Computed values

bismuth in silicon (001) strained by −2% and exposed to bromine at Δμ = −0.42 eV | LDA | γ_surf 0.674 J m-2 | clearing chemical potential -1.08 eV | mean surface stress ⟨f⟩ 0.273 N/m | distance in chemical potential to a phase boundary 0.66 eV | segregation energy E_seg -1.88 eV